Simulation summary

Within one-shot HSE06 on r2SCAN+rVV10 orbitals and geometries, a substrate-free Hf<sub>0.5</sub>Zr<sub>0.5</sub>O<sub>2</sub> film 7 cation layers thick, cut parallel to the (110) plane of the monoclinic P21/c crystal (bare, with alternating planes of hafnium and zirconium) (remark: this method missed its lab check; the k-mesh can miss a band edge) is found to have a depth of the bulk valence band maximum below the higher of the two surface vacuum levels of 7.02 eV and a bulk-referenced IP of the surface with the lower vacuum energy of 6.87 eV. a nonpolar o-phase (Pbcn) HfO<sub>2</sub> (001) film with 4 layers of metal ions and vacuum on both sides (orientation given in the axes of a 4.9 × 5.7 × 5.2 Å cell, both faces clean) was studied in HSE06 on r2SCAN+rVV10 geometries (remark: not checked against measurements; the k-mesh can miss a band edge), where its mean ionization potential (IP) of the top and bottom surfaces equals 7.61 eV, its χ (mean of both faces) equals 2.56 eV and its calculated band-gap energy (counting any surface states) equals 5.06 eV. a free-standing (111) slab of polar orthorhombic (Pca21) ZrO<sub>2</sub> with 8 cation layers (polar axis: c, adsorbed H<sub>2</sub>O: 4 per face, cell area: 46 Å²) was studied in r2SCAN+rVV10 (remark: not checked against measurements; some molecules are loosely bound and turn easily; sensitive to the arrangement of H; the k-mesh can miss a band edge), where its ionisation energy E<sub>I</sub> on the P+ side equals 3.46 eV, its IP on the negative side of the polarization equals 7.68 eV, its P+ surface electron affinity equals 1.27 eV, its electron affinity of the negative polar surface equals 5.49 eV and its calculated band-gap energy (counting any surface states) equals 2.18 eV.